First-principles data

## Cs2CuPSe4 [C2, No. 5]
r²SCAN+rVV10 results
theoretical least direct gap: 1.49 eV

## KSn3SbTe5 [Cm]
r²SCAN results
theoretical least direct gap: 0.23 eV